First-principles data

Q: What does r2SCAN+rVV10 give for the reaction Mg-O-H* + ZnEt2 → Mg-O-ZnEt* + C2H6 (next cycle's ligand exchange; following O-H* + MgCp2 → O-Mg(C5H5)* + CpH and then O-Mg(C5H5)* + H2O → O-Mg(OH)* + CpH; the grafted Mg is bonded to two O and one OH of the surface) on α-cristobalite SiO2(101) slab with 4.9 single Si–OH groups per square nanometer of surface (simulation box cross-sectional area: 1.63 nm2) (remark: not checked against measurements; includes a rearrangement of the surface; other bonds change too; the starting surface has a lower form)?
A: The ΔE_ads of the pre-reaction complex (negative when bound) is -1.11 eV.

Q: What does r2SCAN+rVV10 give for the etch step (*Ge)GeHF2 + HF(g) → *GeH + GeHF3(g) (HF breaking the last Ge-Ge back bond) on H-terminated Ge(111) (one H per surface Ge atom) (simulation box with 1.25 nm² in-plane area) (remark: not checked against measurements)?
A: The ΔE_ads prior to reaction (< 0 when bound) is -0.38 eV, the energy of the separated products relative to the separated reactants is 0.08 eV, the reaction energy from separated reactants to adsorbed products is -0.15 eV and the desorption energy of the gas-phase product is 0.23 eV.